formula & symmetry & case & method & remark & A_iso(¹³C) [MHz] & dipolar part of the ¹³C hyperfine interaction, (A∥ − A_iso)/2 [MHz] & N↑ − N↓ in the atom's Voronoi cell [electrons] \\
\hline
4H-silicon carbide & P63mc & H–As complex (H(i)–As(Si)), 4H polytype, charge +1, spin 1/2, on the quasi-cubic site of Si, about Cs symmetry, nucleus: C with 3 Si at 1.89 to 1.90 Å and 1 As at 1.92 Å, 1.92 Å from the atom with the most spin & DD-PBE0 on HSE06 geometries & this charge is never the stable one & 19.1 & 7.59 & 0.073 \\